First-principles data

When the band of the wag of AsH2 bonded to Si (one mode per cell) at the reacting site after the step AsH3(g) → AsH2* + H* (at the two atoms of one dimer (bare Si and bare Ge)) on clean Si(001)-(2×1) surface (cell covering 2.4 square nanometres) is calculated with rev-vdW-DF2 (remark: the product may have lower forms), the harmonic wavenumber is 579 cm-1.